Q: What does HSE06 give for In_Pd in CaPt3PdB (P6/mmm, No. 191) (substitution level 1/6)?
A: The mean density of states in a window of roughly ±0.4 eV centred on E_F is 0.271 states/eV per atom.

Task: estimate the LAK result for NbRh (P4/mmm, No. 123).
Answer: mean density of states in a window of roughly ±0.4 eV centred on E_F 0.854 states/eV per atom

Task: estimate the HSE06 result for O substituting for B in NiB (Cmcm) (25% O).
Answer: mean density of states in a window of roughly ±0.4 eV centred on E_F 0.273 states/eV per atom

Task: estimate the HSE06 result for neutral V_Ru in SrRuO3 (SRO) (R-3c, No. 167) (30-atom simulation cell).
Answer: mean density of states in a window of roughly ±0.4 eV centred on E_F 0.067 states/eV per atom, spin polarization around the Fermi energy -90.14 %, total spin magnetic moment of the cell 14 Bohr magnetons and largest atomic spin magnetic moment 1.664 Bohr magnetons

Q: What does r²SCAN give for Lu2Sc4Zn5Si (C2/m, No. 12)?
A: The mean density of states in a window of roughly ±0.4 eV centred on E_F is 0.618 states/eV per atom and the ΔE_mix vs. Cmmm Sc6Zn5Si and Cmmm Lu6Zn5Si is 9.061 meV atom⁻¹.

Q: What does PBEsol give for MoWSi2Ge2 (Cmmm, No. 65)?
A: The mean density of states in a window of roughly ±0.4 eV centred on E_F is 0.190 states/eV per atom and the ΔE_mix vs. Cmmm MoSiGe and Cmmm WSiGe is 1.160 meV atom⁻¹.

Task: estimate the HSE06 result for neutral V_Zr (14-fold site) in Zr6MnSn2 (P-62m, No. 189) (27-atom simulation cell).
Answer: mean density of states in a window of roughly ±0.4 eV centred on E_F 0.689 states/eV per atom

Task: estimate the r2SCAN+SOC result for Ta_W (next to 6 Ti and 8 W) in Ti2W5 (R-3m, No. 166) (5% Ta doping).
Answer: mean density of states in a window of roughly ±0.4 eV centred on E_F 0.832 states/eV per atom

Q: What does r2SCAN+SOC give for neutral V_Ru (6-fold site) in La8Ru3Pt2 (P-1, No. 2) (26-atom simulation cell)?
A: The mean density of states in a window of roughly ±0.4 eV centred on E_F is 0.768 states/eV per atom.

Task: estimate the PBEsol result for Ru_V in pyrochlore Y2V2O7 (substitution level 1/8) (remark: doubtful: the cell isn't fully relaxed).
Answer: mean density of states in a window of roughly ±0.4 eV centred on E_F 0.458 states/eV per atom, spin polarization around the Fermi energy 94.15 %, total spin magnetic moment of the cell 5 Bohr magnetons and largest atomic spin magnetic moment 0.917 Bohr magnetons

Q: What does HSE06 give for neutral Zn_Si in Ni3ZnSi2 (P6/mmm, No. 191) (36-atom simulation cell)?
A: The mean density of states in a window of roughly ±0.4 eV centred on E_F is 0.324 states/eV per atom.

Task: estimate the r²SCAN result for IrCuAl2 (Cmme).
Answer: mean density of states in a window of roughly ±0.4 eV centred on E_F 0.082 states/eV per atom

Task: estimate the HSE06 result for RuN2 (Pnnm).
Answer: mean density of states in a window of roughly ±0.4 eV centred on E_F 0.232 states/eV per atom

Q: What does PBEsol give for Re substituting for Mn in Hf2CrMn3 (R-3m) (1 in 12)?
A: The mean density of states in a window of roughly ±0.4 eV centred on E_F is 1.011 states/eV per atom, the spin polarization around the Fermi energy is 19.93 %, the total spin magnetic moment of the cell is 7.216 Bohr magnetons and the largest atomic spin magnetic moment is 1.028 Bohr magnetons.

Q: What does PBEsol give for Ge_Ga in Mn3Ga (P21/m, No. 11) (substitution level 1/8) (remark: doubtful)?
A: The mean density of states in a window of roughly ±0.4 eV centred on E_F is 1.024 states/eV per atom, the spin polarization around the Fermi energy is 1.05 % and the largest atomic spin magnetic moment is 2.195 Bohr magnetons.

Q: What does LAK give for antiperovskite Yb3SnO (Pm-3m)?
A: The mean density of states in a window of roughly ±0.4 eV centred on E_F is 0.053 states/eV per atom.

Q: What does HSE06 give for Bi_Mo in MoAl5 (P6322, No. 182) (substitution level 1/8)?
A: The mean density of states in a window of roughly ±0.4 eV centred on E_F is 0.254 states/eV per atom.

Task: estimate the BEEF-vdW result for Hf_Nb (next to 1 C and 5 N) in ZrNbCN (P4mm, No. 99) (25% Hf doping).
Answer: mean density of states in a window of roughly ±0.4 eV centred on E_F 0.341 states/eV per atom

Task: estimate the PBEsol result for neutral V_Ti in Sc3Ti2TaN6 (C2/m, No. 12) (36-atom simulation cell).
Answer: mean density of states in a window of roughly ±0.4 eV centred on E_F 0.246 states/eV per atom

Task: estimate the r²SCAN result for neutral V_Pd (next to 3 La and 6 Sn) in LaPdSn (P31m, No. 157) (27-atom simulation cell).
Answer: mean density of states in a window of roughly ±0.4 eV centred on E_F 0.438 states/eV per atom

Q: What does r2SCAN+D3(BJ)+SOC give for Sr2Au3Zn4Sn (P-4m2)?
A: The mean density of states in a window of roughly ±0.4 eV centred on E_F is 0.408 states/eV per atom.

Q: What does SCAN give for ScHf3Al8 (P3m1, No. 156)?
A: The mean density of states in a window of roughly ±0.4 eV centred on E_F is 0.391 states/eV per atom.

Task: estimate the EV93 result for MgCo (Fd-3m).
Answer: mean density of states in a window of roughly ±0.4 eV centred on E_F 0.970 states/eV per atom, spin polarization around the Fermi energy -54.20 % and largest atomic spin magnetic moment 1.709 Bohr magnetons

Q: What does MS0 give for PdNiCuIn2 (P3m1, No. 156)?
A: The mean density of states in a window of roughly ±0.4 eV centred on E_F is 0.481 states/eV per atom.